B2NaO2Sc2 (R-3m, rhombohedral)
functional: r2SCAN
shear modulus: 109 GPa
elastic modulus (E): 260 GPa

CoGaV6 (P-4m2, tetragonal)
functional: r2SCAN
shear modulus: 99 GPa
elastic modulus (E): 251 GPa